CrSb2O2Se3 (I4/mmm) by r2SCAN meta-GGA → calculated fundamental gap including spin–orbit effects 0.00 eV
Y7Sn3C2 (I4/mmm) by r2SCAN meta-GGA → calculated fundamental gap including spin–orbit effects 0.00 eV
Sc$_{12}$Co$_{6}$Te (#204) by r2SCAN meta-GGA → calculated fundamental gap including spin–orbit effects 0.00 eV
Sr$_{8}$PdBi$_{5}$ (#82) by r2SCAN+rVV10 → calculated fundamental gap including spin–orbit effects 0.00 eV
Pt$_{2}$Cu$_{3}$Zn (#65) by r2SCAN meta-GGA → calculated fundamental gap including spin–orbit effects 0.00 eV
AgBiSn$_{2}$Se$_{4}$ (#10) by HSE06 hybrid DFT → calculated fundamental gap including spin–orbit effects 0.00 eV
Hf$_{4}$C$_{2}$N (#12) by r2SCAN meta-GGA → calculated fundamental gap including spin–orbit effects 0.00 eV
Bi$_{2}$SeI (#166) by HSE06 hybrid DFT → calculated fundamental gap including spin–orbit effects 0.00 eV
BaPt$_{4}$Sn$_{4}$ (#86) by r2SCAN meta-GGA → calculated fundamental gap including spin–orbit effects 0.00 eV
Hf$_{2}$MnCo$_{5}$B$_{2}$ (#127) by r2SCAN meta-GGA → calculated fundamental gap including spin–orbit effects 0.00 eV
Eu$_{2}$YbAsCl$_{3}$ (#123) by r2SCAN+rVV10 → calculated fundamental gap including spin–orbit effects 0.00 eV
V3WCr4 (P4/mmm) by r2SCAN meta-GGA → calculated fundamental gap including spin–orbit effects 0.00 eV
Sc6Si2TeSe3 (C2/m) by HSE06 hybrid DFT → calculated fundamental gap including spin–orbit effects 0.00 eV
Mn$_{2}$Au$_{3}$ (#12) by r2SCAN meta-GGA → calculated fundamental gap including spin–orbit effects 0.00 eV
CaV$_{3}$Sb$_{4}$ (#69) by r2SCAN meta-GGA → calculated fundamental gap including spin–orbit effects 0.00 eV
HfTa$_{3}$N$_{6}$ (#11) by r2SCAN meta-GGA → calculated fundamental gap including spin–orbit effects 0.00 eV
Rb$_{5}$Np$_{2}$F$_{12}$ (#2) by r2SCAN+U → calculated fundamental gap including spin–orbit effects 0.00 eV
MgTaPd$_{14}$ (#123) by r2SCAN meta-GGA → calculated fundamental gap including spin–orbit effects 0.00 eV
Y$_{6}$Si$_{2}$BiSe$_{3}$ (#12) by r2SCAN+rVV10 → calculated fundamental gap including spin–orbit effects 0.00 eV
Th$_{2}$IrAs$_{2}$ (#194) by r2SCAN meta-GGA → calculated fundamental gap including spin–orbit effects 0.00 eV
InBi (#225) by r2SCAN+rVV10 → calculated fundamental gap including spin–orbit effects 0.00 eV
Ti2PdPtGa2 (P-6m2) by r2SCAN meta-GGA → calculated fundamental gap including spin–orbit effects 0.00 eV
YbPuGe$_{2}$O$_{7}$ (#5) by r2SCAN+U → calculated fundamental gap including spin–orbit effects 0.00 eV
Sc$_{4}$AuC$_{2}$P (#187) by HSE06 hybrid DFT → calculated fundamental gap including spin–orbit effects 0.00 eV